When a Te-for-Se substitution (Te_Se) (site 1 of 2) in AgPd3Se6 (space group #146) (1/24 substitution) is calculated with hybrid DFT (HSE06), the substitution energy is -0.09 eV.
When a Si-for-Ga substitution (Si_Ga) in GaTeY2 (space group #15) (1/10 substitution) is calculated with DFT (r2SCAN), the substitution energy is -0.29 eV.